| Crystal | System | Theory | Remark | Equilibrium coverage (300 °C, under 10 Pa of Zn) [per nm²] | Equilibrium coverage (400 °C, under 10 Pa of Zn) [per nm²] |
|---|---|---|---|---|---|
| an adlayer of atomic Zn on Ni(111) | 0.85 nm² cell | harmonic free energies on optB88-vdW//rev-vdW-DF2 | not checked against measurements; rough, and ignores reactions | 14.2 | 14.2 |